ZnCu₂GeSe₃Te (#8); SevenNet-l3i5 (machine-learned potential); formation energy -0.32 eV per atom
KCl3 (R-3m); vdW-DF-cx; formation energy -1.27 eV per atom
PdNi₂Ti (#123); PBEsol; formation energy -0.53 eV per atom
Cs2Na2ZrSe4 (C222); SevenNet-0+D3(BJ) (machine-learned potential); formation energy -1.24 eV per atom